DFT results

Formula & Symmetry & Case & Theory & Remark & Result \\
\hline
amorphous SiO$_2$ surface model (OH coverage = 4.1 nm⁻²) & - & band of the O-H stretch of hydrogen-bonded OH bonded to Si (the higher in wavenumber of 2 such; 2 modes per cell) at the reacting site before the step O-H* + (O)2Hf(C5H5)(NMe2)* → (O)3Hf(C5H5)* + HNMe2 (earlier: HfCp(NMe2)3 binds at O-H and loses NMe2 as HNMe2, then the grafted group loses NMe2 as HNMe2 to another O-H), 1.5 nm² cell & r2SCAN+rVV10 & such values missed their lab check in r2SCAN+rVV10; one small patch, and a learned potential made the glass; rough for a hydrogen-bonded group & anharmonic wavenumber (Morse estimate) 3393 cm-1 \\
wurtzite AlN & P63mc & Ge on Al's site next to Hf on Al's site, charge -1, spin 1/2, about Cs symmetry, nucleus: Al with 4 N at 1.86 to 1.90 Å, 3.33 Å from the atom with the most spin, mean of 2 alike & DFT-HSE06 & the sign means little, as η is near 1 & quadrupole coupling eQVzz/h of ²⁷Al 1.92 MHz; field-gradient asymmetry η 0.96 \\
α-Al2O3 & R-3c & Hf on Al's site next to N on O's site, in its lowest form at each charge & DFT-HSE06 & the supercell may bias an open shell's anisotropy; not checked against measurements & slope of the formation energy with tensile biaxial strain in the (001) plane (charge -1, Fermi level at the valence band top) -512 meV/%; slope of the formation energy with tensile strain under uniaxial stress along [100] (charge -1, Fermi level at the valence band top, minimum over orientations) -201 meV/%; slope of the formation energy with tensile strain under uniaxial stress along [100] (charge -1, Fermi level at the valence band top, maximum over orientations) -144 meV/% \\
Zn2SnO4 & P4122 & Sc on Zn's site, on the 4a site with 6 O neighbours at a mean 2.13 Å & DFT-r2SCAN & - & distance from the Sc atom to its nearest neighbour, O (charge +1) 2.05 Å; displacement of the Sc atom from the lattice site (charge +1) 0.00 Å \\
interstitial Pt solute atom in hydrogen-containing amorphous silicon nitride (SiN:H, 20% H) & - & charge +3, Fermi level at mid-gap, mean over cells' lowest sites & DD-PBE0 on r2SCAN geometries & not checked against measurements; the glass is a bond-switching model; charge or spin leaves the guest in some cells; the guest binds to a flaw of the glass in some cells & solution energy (against a free Pt atom) 0.89 eV \\
amorphous In-Ga-Zn oxide (In:Ga:Zn = 1:3:6) & - & O atom (neighbours Zn at 1.90 Å (which has 4 O), Zn at 1.97 Å (4 O), Zn at 2.00 Å (4 O), Zn at 2.09 Å (5 O); 3.06 Å from the defect) at an O vacancy with one H 4.0 Å away (charge -1; as H on metal; the missing O was bonded to 2 Ga and 2 Zn; the metals nearest to the vacant site are Ga at 1.3 Å, Zn at 1.8 Å, Zn at 2.0 Å, Zn at 3.1 Å and Ga at 3.6 Å) & LAK on r2SCAN geometries & such values missed their lab check; a learned potential made the glass; metals trap two of the electrons, and in HSE06 such forms are almost never as stable as charge +1; includes a lasting rearrangement of the glass & quadrupole coupling C_Q of ¹⁷O 1.98 MHz; field-gradient asymmetry η 0.15 \\
SiH$_2$Cl$_2$* → SiH$_2$Cl* + Cl* step on a CoSi(100) slab with Co/Si termination and 2.6 acac per nm² already adsorbed & - & 1.56 nm² cell, acac: acetylacetonate & optB88-vdW//rev-vdW-DF2 & the same calculation in rev-vdW-DF2 missed its lab check on clean surfaces' barriers; the barrier may be too low, as DFT didn't follow the whole path; it binds differently on the clean surface; the clean surface's cell may differ in width & energy of the transition state less that on the clean surface, both relative to the gas 1.65 eV \\
amorphous oxide with a metal composition of In:Ga:Zn = 3:2:1 & - & O atom (bonded to 3 In and 1 Zn at 2.08 to 2.36 Å), defect-free, quenched sample 5 & r2SCAN with semicore states & such values missed their lab check; a learned potential made the glass & quadrupole coupling C_Q of ¹⁷O 3.57 MHz \\
transition structure for Mo(C$_2$H$_5$)(C$_6$H$_6$)I(CO)$_2$ formation from Mo(C$_6$H$_6$)(CO)$_2$ and CH$_3$CH$_2$I by gas-phase oxidative addition & - & singlet path & ωB97X-D3(BJ) & - & magnitude of the imaginary frequency 489 cm-1; total Hirshfeld charge on the first reactant's atoms -0.02 e \\
bare wurtzite ZnO(10$\bar{1}$0) surface & - & O atom (in C3H7O; bonded to C, and to 2 Zn of the surface) of the adsorbed product of the step Ti(OiPr)4 → Ti(OiPr)3* + OiPr*, coverage 0.75 per nm² & r2SCAN on r2SCAN+rVV10 geometries & the product may have lower forms & Bader charge of O (ground state) -1.19 e; Bader charge of O (with the core hole, counting its charge) -0.73 e; adsorbate's gain of Bader electrons with the core hole (which overstates the charge transfer) 0.27 \\
non-crystalline In-Ga oxide of metal composition In:Ga = 1:5 & - & Ga atom (bonded to 5 O at 1.85 to 2.32 Å), defect-free, quenched sample 5 & LAK on r2SCAN geometries & such values missed their lab check; a learned potential made the glass & quadrupole coupling C_Q of ⁷¹Ga -29.7 MHz \\
2×1 reconstructed Si$_{0.5}$Ge$_{0.5}$(100) surface, each dimer atom bearing one H, with O added at a density of 6.5 per square nanometre & - & recoil ejection of SiHO2 from the surface, kick along the outward normal to the group SiHO2 as a whole with ligands that it shared with its neighbours, which has 1 Si-O, 1 O-Ge and 1 O-Si bonds to the surface and whose Si lies 1.21 Å below the highest atom, 1.22 nm² cell at 0 K, one trajectory after a recoil of 16.16 eV & r2SCAN molecular dynamics & - & force pulling the SiHO2 back (at 7.74 fs) 8.83 eV/Å; force pulling the SiHO2 back (at 16.42 fs) 7.01 eV/Å; force pulling the SiHO2 back (at 26.92 fs) 3.75 eV/Å; force pulling the SiHO2 back (at 38.92 fs) 2.29 eV/Å; force pulling the SiHO2 back (at 52.79 fs) 1.69 eV/Å; force pulling the SiHO2 back (at 68.34 fs) 1.30 eV/Å \\